Simulation summary

O_i close to the Ge(001)–HfO2 boundary, 1.1 Å into the Ge from interface 1, the upper (001) face of Ge against HfO2, bonded to 2 Ge at charge +2, bonded to 1 Ge + 1 Hf at charge -2 / HISS (remark: one site in one model; a metastable level in HSE06; includes a wider rearrangement of the stack; its rebonding leaves an atom further out short of a bond; not converged with the cell's size; its depth differs with its charge; the same calculation in HSE06 missed its lab check) / energy of the -1/-2 charge transition level above the valence-band maximum of germanium 0.67 eV
oxygen vacancy near the GeO2/Ge(001) interface, 2.7 Å deep in the a-GeO2 layer measured from interface 1, bonded to 2 Ge / HISS (remark: one site in one model; one charge is only metastable; includes a wider rearrangement of the stack; the carrier is trapped on other atoms nearby; its rebonding leaves an atom further out short of a bond; a charge may be bound only by the small cell; the same calculation in HSE06 missed its lab check) / energy of the 0/-1 charge transition level above the valence-band maximum of germanium 1.25 eV